[GGA-PBEsol] CaSnTi2O6 (Amm2, #38): compression modulus = 91 GPa
[PET-OMAD-S (machine-learned potential)] Cd4SnS5 (I4/mmm, #139): compression modulus = 72 GPa
[PET-OMAD-S (machine-learned potential)] ZrAgInSn (Pmmm, #47): compression modulus = 91 GPa
[MACE-MPA-0 (machine-learned potential)] Rb2Li2PbO4 (C2/m, #12): compression modulus = 57 GPa
[EAM (force field)] Zr3TiFe2Al6 (R3m) (remark: doubtful: it relaxed to a cell whose proportions differ from the given one's by over 8%): compression modulus = 121 GPa
[PET-OMAD-S (machine-learned potential)] In5As3Sb2 (R3m): compression modulus = 46 GPa
[PET-OMAD-S (machine-learned potential)] RhPt3 (P4/mmm, #123): compression modulus = 271 GPa
[GGA-PBEsol] Zn3AsBrCl2 (Pm, #6): compression modulus = 27 GPa
[SevenNet-0 (machine-learned potential)] ordered Sr0.75Ca0.25Br2 (I4/mmm, #139): compression modulus = 30 GPa
[HSE] LaMn2Ga2 (I4/mmm) (remark: not the ground state): compression modulus = 66 GPa
[HSE] ScRhAu2 (P4/mmm, #123): compression modulus = 162 GPa
[GGA-PBEsol] BeCd3Se4 (I-42m, #121): compression modulus = 58 GPa